Calculated properties

Formula & Symmetry & System & Method & Wavenumber of the lowest-lying optical phonon at the Brillouin zone centre (negative if imaginary) [cm^-1] \\
\hline
orthorhombic ordered Cs0.25K0.75Cl & Cmmm & +4.5% biaxial strain in the (010) plane & PET-OMAD-S (machine-learned potential) & 41.79 \\
1T-NbTe2 & - & - & rVV10 & 103.2 \\
orthorhombic LiH2I & Pmmn & - & BEEF-vdW & -178.3 \\
double perovskite Sr2AlTaO6 & Fm-3m & +1.2% uniaxial strain along [001] & PBEsol & -63.15 \\